Calculated properties

- Ta-Co-Al compound TaCoAl2 (P4/mmm, no. 123): PET-OMat-S (machine-learned potential) E_f -0.42 eV atom⁻¹